DFT results

gallium nitride GaN, gallium–nitrogen divacancy, net spin 2 μB at charge +2 and 1 μB at charge +1
functional: HSE06 + one-dimensional multiphonon theory
remark: the carrier changes its orbital on the way; such values missed their lab check badly, and real capture can be far faster
hole capture cross section by direct multiphonon emission at 300 K for the defect in charge state +1: 2.9e-18 cm²
hole capture cross section by direct multiphonon emission at 150 K for the defect in charge state +1: 3.9e-19 cm²
hole capture cross section by direct multiphonon emission at 450 K for the defect in charge state +1: 8.7e-18 cm²
Cp (300 K, direct multiphonon capture, defect charge q = +1 before capture): 2.9e-11 cm³/s
thermal activation energy of σp near 300 K, hole capture by the defect in charge state +1: 0.07 eV